Calculations on the (100) surface of Pt2AuGa2 in P4/mbm (14.8 Å film) with DFT-LDA yield an E_vac − E_F of 5.08 eV. Calculations on the (11-20) surface plane of TaTi2O6 in P-31m (5.0 Å thick film) with PBEsol+SOC yield a magnetic moment of 0.11 μ_B/atom. With HSE06 hybrid DFT, we obtain for a neutral Pd vacancy (4-fold site) in La2Pd3ZnGe4 in P-4m2 (30-atom cell) a density of states within about 0.4 eV of the Fermi energy of 0.334 states/eV per atom. With DFT (PBEsol), we obtain for a neutral F monovacancy (VF) (3-fold site) in Ba2CuF6 in Cmce (vs. pure elements, 36 atoms/cell) a ΔE_f of 3.18 eV. Calculations on a neutral Y-on-Ga antisite in Y2Ga3Al3 in R-3m (32-atom cell) with r2SCAN meta-GGA yield a density of states within about 0.4 eV of the Fermi energy of 0.351 states/eV per atom. Calculations on a slab model of the (110) surface of Pb3SnSe4 (~12 Å slab cut parallel to {100} of the cubic parent structure, with Zn occupying the outermost Sn sites) with DFT (PBEsol) yield a ⟨d_NN⟩ of 2.762 Å, a distance between the outermost atomic planes of 9.111 Å and a nearest-neighbor distance between a substituted site and the rest of the film of 2.464 Å. With DFT (PBEsol), we obtain for Y3Ir2RhZn3 in P-62m a density of states within about 0.4 eV of the Fermi energy of 0.493 states/eV per atom, an isotropic shear modulus μ (Hill approximation) of 40.26 GPa, a Young's modulus (Voigt–Reuss–Hill average) of 108.8 GPa, a c11 of 168.1 GPa, a c12 of 85.57 GPa and a c13 of 109.6 GPa. Calculations on the (001) surface of MgYRh in Pnma (12.7 Å film) with r2SCAN+SOC yield an E_surf of 1.27 J m-2. Calculations on the (001) surface plane of Ti6CO2 in Pnnm (8.9 Å thick film) with HSE06 hybrid DFT (remark: doubtful: it includes the strain energy of another functional's geometry) yield an E_surf of 2.03 J m-2. With optB86b-vdW, we obtain for the (11-20) surface of CuGeAsS in R3m (9.6 Å film) a VBM depth below vacuum of 5.01 eV. With HSE06 hybrid DFT, we obtain for the (010) surface of Ba2GeO2Te2 in P21/m (15.9 Å film) an electron affinity of 3.46 eV. Calculations on the (010) surface plane of CuFe2S3 in Pnma (9.6 Å thick film) with DFT (PBEsol) (remark: doubtful: this method may have relaxed the cell to another structure than the given one) yield an E_vac − E_F of 5.20 eV. Calculations on K4Li3AgSe4 in I-42m with PET-MAD-S 1.6 (machine-learned potential) yield a cell volume per atom of 25.0 Å³/atom. With HSE06 hybrid DFT, we obtain for a neutral H interstitial in Cs2NaYCl6 in Fm-3m (30-atom cell, from the pure elements) (remark: doubtful: it includes the strain energy of another functional's geometry) a ΔE_f of 2.51 eV. Calculations on O incorporated on the N sublattice (ON) (site 1 of 3) in TaNb6C2N5 in P-6m2 (O doping level: 6.67%) with r2SCAN+D3(BJ)-ATM+SOC yield a density of states within about 0.4 eV of the Fermi energy of 0.324 states/eV per atom. With HSE06 hybrid DFT, we obtain for Pt substituting for Al (site 2 of 2) in D022 TaAl3 in I4/mmm (1 in 27) a density of states within about 0.4 eV of the Fermi energy of 0.222 states/eV per atom. With r2SCAN meta-GGA, we obtain for Sc substituting for Nb (3-fold site) in Ba5Nb4O15 in P-3m1 (1 in 4) an a-axis length of 5.801 Å, a lattice parameter c of 12.01 Å, an average nearest-neighbor distance at the 3-coordinate dopant site of 2.051 Å and a relative change in mean atomic volume of 1.282 %. With DFT-LDA, we obtain for the (10-10) surface of Rb2LiCrI6 in P-3m1 (13.6 Å film) an E_surf of 0.16 J m-2. Calculations on the (110) surface plane of Sr3Au2Sn in P4/mmm (8.0 Å thick film) with DFT (PBEsol) yield a computed E_g of 0.00 eV. Calculations on the (110) surface plane of BaSr3Zn2 in P4mm (5.5 Å thick film) with r2SCAN meta-GGA yield an E_surf of 0.45 J m-2. With r2SCAN+rVV10, we obtain for a neutral Co monovacancy (VCo) in BaCoF6 in R-3m (32-atom simulation cell) (remark: doubtful: the run may have ended in a false, metastable or unconverged electronic or spin state) a total magnetic moment per cell of 7 μ_B and a maximum site-projected spin moment of 1.179 μ_B. Calculations on P incorporated on the S sublattice (PS) (site 4 of 4) in Pt5S4Se3Te3 in P1 (substitution level 1/8) with r2SCAN meta-GGA (remark: doubtful: it includes the strain energy of another functional's geometry) yield a substitution energy E_sub of 0.49 eV. Calculations on the (001) surface of Li9BiSb2 in Immm (20.8 Å film) with HSE06 hybrid DFT yield a computed minimum vertical band gap of 1.199 eV. Calculations on LaAgSe2O8 in P-3m1 with r2SCAN meta-GGA yield a m_e* of 0.53 m0. With DFT (PBEsol), we obtain for the (010) surface plane of RaCoN3 in C2/m (8.9 Å thick film) an E_vac − E_F of 2.68 eV. Calculations on CdIn2GeN4 in I-42m with HSEsol yield a direction-averaged hole mass m_h (harmonic mean) of 0.309 m0. Calculations on Cu incorporated on the Ni sublattice (CuNi) in Ni2SiO4 in Fd-3m (substitution level 1/8) with BEEF-vdW yield a total magnetic moment per cell of 14.98 μ_B and a maximum site-projected spin moment of 1.587 μ_B. With TM, we obtain for SnSi6C in Cm (remark: doubtful: it includes the strain energy of another functional's geometry) a heat of formation of 0.18 eV/atom. With DFT (PBEsol), we obtain for RuCo4Al2Si3 in Amm2 an average distance d_avg from Si to the 8 nearest atoms of 2.429 Å. Calculations on a neutral Xe interstitial in SrPtTeO6 in P312 (27-atom cell) with HISS yield a computed largest spacing between adjacent energy levels near the Fermi level of 4.082 eV and a computed E_LUMO − E_HOMO of 4.082 eV. Calculations on In incorporated on the Ga sublattice (InGa) (site 2 of 3) in Ga7AlAs8 in Fmm2 (substitution level 1/14) with HSE06 hybrid DFT (remark: doubtful: it includes the strain energy of another functional's geometry) yield a substitution energy E_sub of 0.35 eV. With r2SCAN meta-GGA, we obtain for Ga6Sn in P4/nbm a heat of formation of 0.12 eV/atom.